## Ti3SbH3(211) slab (space group #223)
PET-MAD, on a structure that it relaxed and DFT didn't results
H adsorption energy from a machine-learned potential (structure relaxed with the same potential): -0.80 eV